[DFT (PBEsol)] Ni₃Zr₈Ge (P422): electronic density of states near the Fermi level (within about 0.4 eV) = 1.200 states/eV per atom, arithmetic mean of the Voigt and Reuss shear moduli = 19.29 GPa, Young's modulus (Voigt–Reuss–Hill average) = 55.09 GPa, stiffness matrix element C11 = 177.1 GPa, stiffness matrix element C12 = 113.1 GPa, stiffness matrix element C13 = 106.4 GPa